When CuBaK2N6O12 (No. 69) is calculated with HISS, the calculated width of the largest electronic gap close to E_F is 3.667 eV, the calculated occupied-unoccupied gap is 3.667 eV and the maximum spin magnetic moment on a single atom is 0.720 μ_B.
When a neutral Cs vacancy defect (VCs) (site 1 of 2) in Cs3As2Cl9 (No. 164) (28-atom supercell) is calculated with HSE06, the calculated width of the largest electronic gap close to E_F is 2.890 eV and the calculated occupied-unoccupied gap is 0.000 eV.
We ran HSE06 on a substitutional Ag impurity at the Cd site (AgCd) in Cd2Si2PAs3 (No. 5) (1 of 8 replaced) and found that its calculated width of the largest electronic gap close to E_F is 1.563 eV and its calculated occupied-unoccupied gap is 0.000 eV.
We ran r2SCAN+D3(BJ)+SOC on MgAl2O4 spinel (Fd-3m) and found that its calculated width of the largest electronic gap close to E_F is 6.293 eV and its calculated occupied-unoccupied gap is 6.293 eV.
We ran HSE06 on a neutral Zr vacancy defect (VZr) (site 2 of 2) in a sheet of Zr2HfS3Se3 (27-atom supercell) and found that its calculated width of the largest electronic gap close to E_F is 2.192 eV and its calculated occupied-unoccupied gap is 2.192 eV.
We ran GW (G0W0 from r2SCAN) on N substituting for O (next to 2 Al, 1 Fe and 1 Mg) in MgFeAlO4 (Imma) (1 in 16) and found that its calculated width of the largest electronic gap close to E_F is 1.893 eV and its calculated occupied-unoccupied gap is 1.893 eV.
When a neutral Cd interstitial in Cd3B2O6 (P-1) (44-atom cell) is calculated with r²SCAN, the calculated width of the largest electronic gap close to E_F is 1.289 eV and the calculated occupied-unoccupied gap is 1.289 eV.
When gamma-Ag3SI is calculated with HSE06, the calculated width of the largest electronic gap close to E_F is 1.528 eV and the calculated occupied-unoccupied gap is 1.528 eV. Experimentally, Ag3SI (β, Pm-3m) has an optical gap of 1.11 eV (298 K, annealed, photoacoustic spectroscopy).
When a neutral Pt vacancy defect (VPt) in Pt2SSe (No. 115) (32-atom supercell) is calculated with TASK, the calculated width of the largest electronic gap close to E_F is 0.454 eV and the calculated occupied-unoccupied gap is 0.113 eV.
We ran HSE06 on a substitutional Pb impurity at the Li site (PbLi) (site 1 of 2) in InLi2NaF6 (No. 146) (1 of 8 replaced) and found that its calculated width of the largest electronic gap close to E_F is 5.303 eV and its calculated occupied-unoccupied gap is 0.000 eV.
When Ga6InP3As4 (No. 1) is calculated with TASK, the calculated width of the largest electronic gap close to E_F is 1.799 eV and the calculated occupied-unoccupied gap is 1.799 eV.
We ran r2SCAN+D3(BJ) on TiZr2Hf2S10 (No. 8) and found that its calculated width of the largest electronic gap close to E_F is 0.792 eV and its calculated occupied-unoccupied gap is 0.792 eV.
We ran HISS on Cs2GeAs2 (No. 72) and found that its calculated width of the largest electronic gap close to E_F is 1.840 eV and its calculated occupied-unoccupied gap is 1.840 eV.
When a neutral Ag vacancy defect (VAg) in GaAgTe2 (No. 115) (32-atom supercell) is calculated with HSE06, the calculated width of the largest electronic gap close to E_F is 0.623 eV and the calculated occupied-unoccupied gap is 0.000 eV. When undoped GaAgTe2 (chalcopyrite, I-42d) is measured, the band gap is 1.35 eV.
When a neutral Fe vacancy defect (VFe) in FeSeS (No. 14) (24-atom supercell) is calculated with PBEsol, the calculated width of the largest electronic gap close to E_F is 0.221 eV and the calculated occupied-unoccupied gap is 0.084 eV.
We ran r²SCAN on a substitutional Sn impurity at the Mn site (SnMn) in NiMnF6 (No. 148) (1 of 4 replaced) and found that its calculated width of the largest electronic gap close to E_F is 1.738 eV and its calculated occupied-unoccupied gap is 1.738 eV.
We ran HSE06 on a neutral Cd-on-Zn antisite (site 3 of 5) in MgCdZn5O7 (R3m) (42-atom cell) and found that its calculated width of the largest electronic gap close to E_F is 1.949 eV and its calculated occupied-unoccupied gap is 1.949 eV.
We ran r²SCAN on a neutral As-on-P antisite in Ga3PAsSb (Pmn21) (24-atom cell) and found that its calculated width of the largest electronic gap close to E_F is 0.468 eV and its calculated occupied-unoccupied gap is 0.468 eV.
When Ga substituting for Bi in Bi2O2Se (I4/mmm) (1 in 10) is calculated with r²SCAN, the calculated width of the largest electronic gap close to E_F is 0.956 eV and the calculated occupied-unoccupied gap is 0.956 eV.
We ran HSE06 on Ag substituting for Ge in Bi4Ge3O12 (I-43d) (1 in 6) and found that its calculated width of the largest electronic gap close to E_F is 2.704 eV, its calculated occupied-unoccupied gap is 0.000 eV, its total spin moment per cell is 1 μ_B and its maximum spin magnetic moment on a single atom is 0.077 μ_B. Experimentally, undoped Bi4Ge3O12 (eulytite, I-43d) has a band gap of 4.1 eV (298 K, approximate value).
We ran TM on Pb3O4 (No. 55) and found that its calculated width of the largest electronic gap close to E_F is 0.992 eV and its calculated occupied-unoccupied gap is 0.992 eV. Experiment gives Pb3O4 (red lead, P42/mbc) a band gap of 2.25 eV.
We ran HSE06 on Zn2Mg2SeTe3 (No. 6) and found that its calculated width of the largest electronic gap close to E_F is 1.777 eV and its calculated occupied-unoccupied gap is 1.777 eV.
When a substitutional Cd impurity at the Ni site (CdNi) in ilmenite-type TiNiO3 (1 of 8 replaced) is calculated with HSE12s (remark: not the ground state), the calculated width of the largest electronic gap close to E_F is 4.924 eV, the calculated occupied-unoccupied gap is 4.924 eV, the total spin moment per cell is 14 μ_B and the maximum spin magnetic moment on a single atom is 1.802 μ_B.
We ran DD-RSH-CAM on SnAg2BeSe4 (No. 82) and found that its calculated width of the largest electronic gap close to E_F is 1.725 eV and its calculated occupied-unoccupied gap is 1.725 eV.